Calculated properties

We ran HISS on Cr₂AlC (chromium aluminum carbide) [R3m] and found that its calculated bandgap is 0.00 eV. In experiments on Cr2AlC (MAX phase), the band gap is 0 eV (metallic, no gap).

We ran BEEF-vdW on the (010) surface of Co₂Pt₆Ni intermetallic [Fmmm] (thickness t = 16.8 Å) and found that its calculated bandgap is 0.00 eV.